compound	case	functional	remark	result
fluorinated (1̄11) surface of monoclinic HfO₂ with 18.3 fluorine atoms per square nanometer	one impact of a neutral 50 eV Ar atom, incident along the normal, on a line that passes 1.14 Å from F 1.0 Å above the top and 1.30 Å from Hf 0.5 Å below the top, slab at 0 K	PBEsol on r2SCAN geometries	not checked against measurements; one trajectory, not a mean	lasting energy change (of the relaxed slab holding the Ar and whatever left it, at rest, over the untouched slab and the free projectile) 7.06 eV
F-terminated Si(100)-(2×1) (one F per dimer atom)	one impact of a neutral 5 eV Cl atom, incident along the normal, on a line that passes 1.31 Å from Si 2.5 Å below the top and 0.63 Å from Si 3.9 Å below the top, slab at 0 K	RPBE on r2SCAN geometries	not checked against measurements; one trajectory, not a mean	lasting energy change (of the relaxed slab holding the Cl and whatever left it, at rest, over the untouched slab and the free projectile) -1.59 eV
rearranged form of amorphous SiO2 with F	one impact of a neutral 5 eV F atom, incident along the normal, aimed at a point 0.1 Å from the highest Si atom, on a line that passes 0.89 Å from F 0.8 Å above the top and 0.10 Å from Si 0.4 Å below the top, slab at 0 K	r²SCAN	not checked against measurements; one trajectory, not a mean; a learned potential made the glass	lasting energy change (of the relaxed slab holding the F and whatever left it, at rest, over the untouched slab and the free projectile) -1.25 eV